SnRhU in P-62m / PBEsol / E_f -0.38 eV/atom
AlIn2PSb2 in F222 / HSE06 (remark: doubtful: it includes the strain energy of another functional's geometry) / E_f 0.07 eV/atom
Ag2Co4TaTi in P-4m2 / MACE-MPA-0 (machine-learned potential) / E_f 0.12 eV/atom
Mn2PbCl6 in P-31m / r2SCAN / E_f -1.53 eV/atom
AlRu6Ti in Pmm2 / LDA (remark: doubtful: it includes the strain energy of another functional's geometry) / E_f -0.17 eV/atom
Pb2ScBiO6 in R-3 / r2SCAN / E_f -1.81 eV/atom
Ca2In in P-62m / MACE-MPA-0 (machine-learned potential) / E_f -0.36 eV/atom
Nb2La2BaO9 in I4/mmm / HSE06 / E_f -3.23 eV/atom